Calculated properties

According to PBEsol, monoclinic SnHgAg2S3Se (space group Cm) has a shear modulus (Hill average) of 14.79 GPa, a Young's modulus (Hill average) of 40.90 GPa, a Poisson's ratio (Hill average) of 0.383, a longitudinal speed of sound in a polycrystal of 3.614 km/s, a transverse speed of sound in a polycrystal of 1.574 km/s and an elastic Debye temperature of 181.7 K.
At the r2SCAN level, trigonal Zn2BePbS4 (space group P3m1) shows a formation energy of -0.8 eV/atom.